Q: What does DFT (LDA) give for CuAl (R-3m)?
A: The density of states within about 0.2 eV of the Fermi level is 0.322 states/eV per atom and the mean Fermi velocity is 9.369 10⁵ m/s.

Q: What does GFN1-xTB (tight binding) give for B5N3As2 (Cm) (-2% biaxial strain in the (001) plane)?
A: The energy relative to the unstrained cell is 12.23 meV/atom and the mean in-plane stress, positive in tension is -11.74 GPa.